Computed values

PBE gives BaRu4Si2B2 (P-4) a formation energy of -0.37 eV per atom.

r2SCAN predicts that Cr2TiO6 (P42/mnm, tetragonal) has a net magnetic moment of 0.44 μB per atom.